Within r2SCAN, the Ti-V-Mo compound Ti₃V₂Mo₃ (No. 71) is found to have a Ti 3d partial density of states at the Fermi level per eV per Ti atom of 1.21, a V 3d partial density of states at the Fermi level per eV per V atom of 1.41 and a Mo 4d partial density of states at the Fermi level per eV per Mo atom of 0.82.